r2SCAN gives a neutral C vacancy (site 4 of 4) in Ti5V3C4 [Cm] (36-atom cell) a mean outward shift of the defect site's first shell of neighbours of -0.023 Å and a largest shift of a host atom of 0.263 Å.
HISS gives a sheet of PdN2O6 [P21/c] (1 layer) an ionization potential of 9.17 eV.
SG4 gives the (100) tetragonal Mg2AuGaSe4 surface [I-42m] (14.8-Å-thick slab) an electron affinity of 4.72 eV.
HSE06 predicts that Re_Hf in tetragonal hafnium oxide (1-in-16 replacement) has a computed widest gap near the Fermi level of 1.917 eV, a computed gap between filled and empty levels of 1.917 eV, a net spin moment of the cell of 1 μB and a largest spin moment on one atom of 0.607 μB. In experiments on undoped HfO2 (monoclinic, P21/c), the band gap is 6.0 eV (approximate).
PBEsol gives the (010) monoclinic SrCuBiSe3 surface [P21/m] (8.2-Å-thick slab) an electron affinity of 3.55 eV.
PBEsol predicts that a (110) film of Ta8Rh (about 14 Å thick, with Nb for the outermost Ta) has a mean distance to the nearest neighbour of 2.765 Å, a height between the outermost atoms of 11.26 Å and a distance from a replaced site to the nearest atom of the rest of the film of 2.721 Å.
HSE06 predicts that the (100) tetragonal ordered In0.6Ga0.4P surface [I-4m2] (8.0-Å-thick slab) has a mean distance to the nearest neighbour of 2.434 Å, a distance between the film's outermost nuclei of 6.731 Å and a shortest distance between two atoms of 2.328 Å.
r2SCAN+D3(BJ) gives V_Te^{0} in trigonal Hf3S5Te [P31m] (54 atoms per supercell, pure elements as reference) (remark: doubtful) a formation energy of 2.96 eV.
r2SCAN gives a (10-10) film of LuAgSn (~8 Å thick, outermost Ag replaced by Au) a work function of 4.76 eV.
r2SCAN gives the (11-20) rhombohedral ordered Mg0.2Cd0.2Zn0.6Te surface [R3m] (4.4-Å-thick slab) an electron affinity of 2.93 eV.
HSE06 predicts that the (100) tetragonal Ni4Zn3Ge surface [I4/mmm] (9.6-Å-thick slab) has a work function of 4.62 eV.
r2SCAN gives Te_S^{0} in orthorhombic Zn3S2Te [Imm2] (30 atoms per supercell) a mean outward shift of the defect site's first shell of neighbours of 0.223 Å and a largest shift of a host atom of 0.235 Å.
PBEsol predicts that Hg_Al (next to 8 Al and 3 Mn) in γ2-Mn5Al8 [R3m] (1-in-16 replacement) (remark: doubtful) has a density of states within about 0.4 eV of the Fermi level of 0.664 states/eV per atom, a spin polarisation near the Fermi level of -14.06 %, a net spin moment of the cell of 4.565 μB and a largest spin moment on one atom of 1.855 μB.
r2SCAN+SOC predicts that the (110) surface of Ag2CuIn4 [C2/m] (12.2 Å film) (remark: doubtful) has a density of states within about 0.2 eV of the Fermi level of 0.409 states/eV per atom.
HSE06 predicts that niobium-site vanadium in hexagonal YNbN2 [P63/mmc] (1-in-8 replacement) (remark: doubtful: the average over energy may be far from the value at the Fermi level itself, and can even change the other way) has a density of states within about 0.4 eV of the Fermi level of 0.012 states/eV per atom.
rVV10 gives Cu_Ge in rhombohedral GeAs2Te4 [R-3m] (1-in-4 replacement) a substitution energy of 0.61 eV.